Calculated properties

| formula | space group | functional | remark | energy relative to the composition-weighted average of FePtNi and FePtPd in their Cm forms [meV per atom] |
|---|---|---|---|---|
| Fe4Pt4Ni3Pd | P1 | r²SCAN | doubtful: it includes the strain energy of another functional's geometry | 6.863 |